Simulation summary

## La<sub>2</sub>NTe (P4/nmm)
r2SCAN+rVV10 results
elastic constant (C11): 104 GPa
elastic constant (C12): 75.2 GPa
elastic constant (C13): 22.4 GPa
elastic constant (C33): 130 GPa
elastic constant (C44): 18.6 GPa
elastic constant (C66): 61.2 GPa

## C<sub>12</sub>H<sub>11</sub>Br<sub>4</sub>NO<sub>2</sub> (P2<sub>1</sub>)
r2SCAN+rVV10 results
distance to the next valence band: 0.00 eV

## C<sub>11</sub>H<sub>12</sub>N<sub>4</sub> (P-1)
r2SCAN+rVV10 results
volume: 9.1 Å³/atom

## Hf<sub>2</sub>CrPt (P4/mmm)
r²SCAN results
magnetisation: 0.12 T
spin polarisation at Fermi level: -50 %